MACE-MPA-0 (machine-learned potential) run on scheelite strontium tungsten oxide, (001) face, t_film = 5.9 Å finished: surface energy = 0.47 J/m2
vdW-DF-C09 run on rhombohedral ordered ScGa0.5Al0.5O3 [R3], neutral aluminum vacancy defect (v_{Al}), supercell of 40 atoms finished: total magnetization of the cell = 3 Bohr magnetons, maximum atom-resolved spin moment = 0.520 Bohr magnetons
DFT (r2SCAN) run on ScBiSTe2, two-dimensional (2D) nanosheet finished: length of lattice vector a = 4.117 angstrom, geometric thickness (center to center of the outermost atoms) = 6.813 angstrom
DFT-PBEsol run on half-Heusler LuNiSb [F-43m], (110) surface, 10.9 Å film finished: mean nearest-neighbor separation = 2.599 angstrom, distance between the top and bottom atomic planes of the slab = 8.941 angstrom, minimum distance between any two atoms = 2.504 angstrom
optB88-vdW run on IrTe2 [Pa-3], neutral Ir vacancy, 24-atom cell, Te-rich (remark: doubtful: it includes the strain energy of another functional's geometry) finished: energy of formation = -0.93 eV
DFT-PBEsol run on trigonal Au2Li [P-3m1], neutral lithium self-interstitial (Li_{i}), +1.2% biaxial strain in the (0001) plane (cubic {111}), 27-atom supercell finished: density of states N(E) averaged over approximately EF ± 0.4 eV = 0.241 states/eV per atom
PET-OMAD-S (machine-learned potential) run on orthorhombic ZrWSi2 [Pmc2_1], (010) face, t_film = 10.0 Å finished: surface energy = 2.20 J/m2
MACE-MPA-0 (machine-learned potential) run on orthorhombic SnTiHf2Pb4O12 [Imm2] finished: enthalpy of formation = -2.36 eV atom⁻¹